ordered In0.75Ga0.25Se0.75S0.25 in Pm, 2D sheet, layer count 1 by r2SCAN+D4 => CBM effective mass 0.20 m₀